Simulation summary

CdF2(111), reaction Cd* + 2 F* + 2 C2H6(g) → Cd vacancy + Cd(C2H5)2(g) + 2 HF(g) at a top Cd atom (originally bonded to 7 F), 1.50 nm² cell; RPBE//r²SCAN+rVV10 (remark: r2SCAN+rVV10 missed its lab check on which materials etch); overall reaction energy per atom removed 4.11 eV
alpha-AlF3 (01-12) slab with one surplus AlF3 formula unit on the surface, reaction Al* + 3 F* + 3 CF3COOH(g) → Al(CF3COO)3(g) + 3 HF(g) at the added Al atom (originally bonded to 5 F), simulation cell with a 1.92 nm² cross-section parallel to the surface; HSE06-D3(BJ)//r²SCAN+rVV10 (remark: r2SCAN+rVV10 missed its lab check on which materials etch); overall reaction energy per atom removed 3.15 eV
CoCl2(10-14) carrying one additional CoCl2 formula unit, reaction Co* + 2 Cl* + HNMe2(g) → CoCl(NMe2)(g) + HCl(g) at the added Co atom (originally bonded to 4 Cl), simulation cell with a 1.49 nm² cross-section parallel to the surface; r²SCAN+rVV10 (remark: this method missed its lab check on which materials etch); overall reaction energy per atom removed 2.25 eV
MgF2 (bulk) (space group P42/mnm), etch reaction MgF2(s) + PEt3(g) → MgF2(PEt3)(g); HSE06-D3(BJ)//r²SCAN+rVV10 (remark: only r2SCAN+rVV10 has a lab check's verdict); overall reaction energy per atom removed 2.97 eV